Calculated properties

* CuTaNbS4 (space group P3m1): r²SCAN+rVV10 imaginary part of the interband dielectric function at 3 eV 9.7, imaginary part of the interband dielectric function at 5 eV 8.2
* tetragonal Ce2Cu2O2TeSe (space group P4mm): r2SCAN meta-GGA occupation n_4p per Se atom 4.8, mean energy of the filled selenium 4p states measured from the valence band edge -4.63 eV
* Ni6InSb (space group Pmm2): r2SCAN meta-GGA calculated fundamental gap including spin–orbit effects 0.00 eV
* hexagonal Nb4SiC2S (space group P-6m2): r2SCAN meta-GGA V_zz(Si) -4.44 ×10²¹ V/m², (V_xx − V_yy)/V_zz at the Si site 0.00, V_zz(C) 0.30 ×10²¹ V/m², (V_xx − V_yy)/V_zz at the C site 0.00, V_zz(S) 3.17 ×10²¹ V/m², (V_xx − V_yy)/V_zz at the S site 0.00
* tetragonal bilayer Ruddlesden–Popper La3Ni2O7: HSE06 hybrid DFT calculated bandgap E_g for a single spin orientation 3.84 eV
* tetragonal RbAgO (space group I4/mmm): r²SCAN shifted to the HSE06 gap absorption threshold for vertical transitions at α = 1 μm⁻¹ 3.17 eV, calculated offset of the absorption onset above the band gap 0.32 eV, absorption threshold for vertical transitions at α = 10 μm⁻¹ 4.03 eV, direct absorption coefficient at 589 nm 0.00 per μm, η_max of an ideal 0.5 μm thick solar cell (direct transitions only) 2.4 %
* tetragonal Y2Ru (space group I4/mcm): r2SCAN meta-GGA imaginary part of the interband dielectric function at 0.5 eV 46, imaginary part of the interband dielectric function at 0.75 eV 32, imaginary part of the interband dielectric function at 1 eV 38, imaginary part of the interband dielectric function at 1.25 eV 33, imaginary part of the interband dielectric function at 1.5 eV 23, imaginary part of the interband dielectric function at 2 eV 17
* tetragonal NiPdSn4 (space group P4/mmm): r2SCAN meta-GGA bare conduction-electron plasma energy E_p 6.21 eV, smallest principal Drude plasma energy ħω_p 6.14 eV, lowest plasmon frequency 14.28 eV, quasi-static Q_LSPR (−ε_1/ε_2) at 633 nm 0.34, α_s (opaque sample) 35 %, visible light transmission (VLT) through a 10 nm film 16 %
* monoclinic NaTl3Cu4Te2O12 (space group C2/m): r2SCAN meta-GGA net magnetization 0.00 μ_B/atom
* Pd3Bi2As (space group Cmc21): r2SCAN meta-GGA ε_1 at 633 nm -8.5, imaginary relative permittivity (2nk) at 633 nm 25
* orthorhombic Hf2TiN2 (space group Pnma): r2SCAN meta-GGA lightness in the CIE L*a*b* color space 77, CIELAB a* 2, b* 6, CIELAB chroma C* 6
* orthorhombic CrOBr (space group Pmmn): r²SCAN+U+rVV10 m_h* along b 0.50 m_0, m_h* along c 1.8 m_0, a-axis hole effective mass 3.6 m_0